Calculated properties

crystal; space group; system; method; remark; result
gaseous Sc(OH)(OiPr)2; -; name: hydroxodiisopropoxoscandium; ωB97M-V//ωB97X-D3(BJ); -; "Sc(4s) character of the attached electron's orbital at the anion's equilibrium geometry 40 %; Sc(3d) character of the attached electron's orbital at the anion's equilibrium geometry 28 %; weight of the relaxed anion's excess-electron orbital outside the span of the occupied free-atom shells 28 %; √⟨r²⟩ of the excess-electron orbital at the anion's equilibrium structure 2.5 Å"
α-cristobalite SiO2(101) with 4.9 single silanols per nm²; -; "O atom (in CrHO3; bonded to H and Cr; accepting an H bond from O, donating an H bond to O) of the adsorbed product of the step O-CrO2Cl* + H2O → O-CrO2(OH)* + HCl (earlier: CrO2Cl2 binds at O-H and loses Cl as HCl), coverage 0.61 per nm²"; r2SCAN ΔSCF on r2SCAN+rVV10 geometries; "its lab check passed, but had no case like this; the product may have lower forms"; initial-state contribution to the substrate-referenced oxygen 1s binding-energy shift 0.63 eV
Si₀.₅Ge₀.₅(001)-2×1 (clean); -; band of the Si-H stretch of SiH2 bonded to C and Si (2 modes per cell) at the reacting site after the step SiH3CH3(g) → SiH2CH3* + H* (at the two atoms of one dimer (bare Si and bare Si)), 2.5 nm² per periodic cell; r2SCAN+rVV10; the product may have lower forms; "position of the band's lowest-lying mode in the harmonic approximation 2175 cm-1; harmonic vibrational frequency of the band's highest mode 2193 cm-1; harmonic wavenumber ν̃ probed by a surface-normal electric field 2193 cm-1; harmonic wavenumber for an electric field parallel to the surface 2181 cm-1"
beta-Si3N4; P63/m; Os on Si's site, charge -1, spin 1/2, about Cs symmetry, nucleus: N with 2 Si at 1.66 to 1.68 Å and 1 Os at 2.01 Å, 2.01 Å from the atom with the most spin, mean of 2 alike; DFT-HSE06; -; "principal component of A(¹⁴N) with the smallest absolute value -1.00 MHz; nitrogen-14 hyperfine interaction tensor eigenvalue with the middle absolute value -2.44 MHz; A(¹⁴N) principal value (largest in magnitude) 8.08 MHz; core spin-polarisation contribution to the ¹⁴N Fermi contact term -2.29 MHz"
amorphous In-Ga-O with In:Ga = 2:1; -; "In atom (bonded to 5 O and 1 H; to 6 O without the defect; 1.84 Å from the defect) at an O vacancy holding one H (charge -1; as H on metal; the missing O was bonded to 2 In and 1 Ga; nearest metals Ga at 1.6 Å, In at 1.9 Å, In at 2.4 Å, In at 3.1 Å and Ga at 3.1 Å)"; DFT-r2SCAN; "such values missed their lab check, which had only other elements; a learned potential made the glass; metals trap two of the electrons, and in HSE06 such forms are almost never as stable as charge +1"; "¹¹⁵In quadrupolar coupling constant C_Q 233 MHz; η (EFG) 0.14"
vitreous Ta₂O₅; -; reaction Ta-O + HBr → Ta-Br + H-O of one molecule with one Ta-O bond, once the molecule has reacted with one 1.89 Å bond between the attacked Ta (bonded to 5 O) and the leaving O (bonded to 2 Ta, bond angle 160°), selected for its low transition state; r2SCAN+rVV10; "a learned potential made the glass; the molecule splits at another bond first; the attacked bond doesn't fully break"; "leaving-group distance d(Ta–O_lg) at the attacked Ta 2.07 Å; separation between the Ta under attack and the incoming molecule's Br 2.57 Å; separation of the migrating hydrogen from the molecule-derived bromine 3.91 Å; separation between the departing oxygen and the hydrogen being transferred 0.98 Å"
(001)Si/Si₃N₄ structure; -; "Si atom (bonded to 3 N at 1.72 to 1.86 Å and 1 Si at 2.46 Å; 3.5 Å from the defect's centre; 0.3 Å into the amorphous Si3N4 from the interface) at interstitial H (charge +1; 0.4 Å into the Si from the interface) in a stack"; HSE06 ΔSCF; "atoms' shifts narrowly missed their lab check; one small model of the interface; the frozen core made Si's shifts 12% too large in test molecules; includes this model's interface dipole"; Si 2p core-level shift relative to the mean binding energy inside defect-free Si 2.25 eV
single gold atom adsorbed on a suspended WSi₂N₄ monolayer; -; -; DFT-HSE06; not checked against measurements; binding energy of the free neutral atom to the sheet (positive if bound) 0.06 eV
interstitial H near the interface of amorphous Al2O3 on SnO(001); -; in SnO, 0.2 Å from interface 1, +1 charge state attached to 1 O, -1 charge state attached to 1 Sn; HISS; "one site in one model; the same calculation in HSE06 missed its lab check"; effective U for charge state 0 -2.45 eV
vitreous GeO₂; -; one H2 molecule, lowest-energy interstitial site of one cell, centre 2.89 Å from the nearest pristine host atom, shortest contact with the host H···O 2.75 Å; PBE0-D3(BJ) on r2SCAN+rVV10 geometries; "not checked against measurements; a learned potential made the glass"; solution energy (relative to the free gas, negative if bound) -0.15 eV
wurtzite AlN; -; Al-site Cr (Cr_Al), charge +2, spin 1/2, about Cs symmetry, nucleus: Al with 4 N at 1.87 to 1.98 Å, 3.12 Å from the atom with the most spin; PBEsol on HSE06 geometries; -; "²⁷Al quadrupolar coupling constant 8.97 MHz; Voronoi atomic spin population ρ 0.002 electrons"
the gas-phase insertion SiH(N(CH3)2)3 + SiCl2 → CH3N(CH3)Si(N(CH3)2)(SiHCl2)N(CH3)CH3; -; -; ωB97M-V//ωB97X-D3(BJ); this method missed its lab check on activation energies; activation enthalpy at 298 K relative to the separated reactants on the singlet surface 36.0 kJ/mol
clean (110) surface of tantalum; -; "band of the skeletal bend at CH bonded to two C and Ru (the lower in wavenumber of 2 such; 2 modes per cell) at the reacting site after the step RuCp2 → Ru(C5H5)* + C5H5*, 1.2 nm² per periodic cell"; r2SCAN+rVV10; "such values missed their lab check in r2SCAN+rVV10; the product may have lower forms"; "position of the band's lowest-lying mode in the harmonic approximation 583 cm-1; harmonic vibrational frequency of the band's highest mode 587 cm-1"
subsurface O interstitial in Ir(100); -; 1.7 O nm⁻², minimum-energy site for 2.15 Å ≤ depth ≤ 4.3 Å; RPBE on rescaled rev-vdW-DF2 geometries; "the same calculation in rev-vdW-DF2 missed its lab check on pure metals; the real surface reconstructs, unlike this one"; "oxygen absorption energy from H₂O gas with release of H₂ gas (positive = endothermic) 4.92 eV; relative energy vs. surface O 4.21 eV"
Rh; Fm-3m; randomly placed Pt atoms on Rh sites, 25.0 per 100 lattice sites; DFT-PBEsol; -; "minimum interatomic distance r_min for Pt-Pt pairs 2.68 Å; closest Pt···Rh contact 2.65 Å; minimum interatomic distance r_min for Rh-Rh pairs 2.62 Å"
amorphous Ga-Zn oxide (Ga:Zn = 5:1); -; "O atom (bonded to 2 Ga and 1 Zn; 2.76 Å from the defect) at an O vacancy holding one H (charge +1; as H on metal; the missing O was bonded to 2 Ga and 1 Zn; nearest metals Ga at 1.7 Å, Zn at 2.0 Å, Ga at 2.5 Å, Ga at 2.8 Å and Ga at 3.2 Å)"; DFT-r2SCAN; "such values missed their lab check; a learned potential made the glass"; "C_Q (e²qQ/h) of ¹⁷O 6.79 MHz; η (EFG) 0.37"